Simulation summary

compound; case; functional; remark; Gibbs energy barrier at 80 °C (largest rise from the reactants or any minimum reached first) [kJ/mol]; log10 of the Eyring rate per bond in s⁻¹ (80 °C, 1 mol/L of etchant)
aqueous Hf-O scission with F⁻ as the etching species (HfF3-OHf(OH)3 cluster for HfO2); microsolvated by 3 extra waters, 1 mol/L etchant, metal binds the entering ligand first; ωB97M-V/SMD//B3LYP-D4; "this method missed its lab check; the change with temperature is unreliable; the metal has fewer neighbors than in many solids, so may react far more easily than its film; the metal may hold too few waters; ωB97M-V's barriers on metals are below measured ones; forms with a further bridge, which can be much lower, were left out"; 72.0; 2.2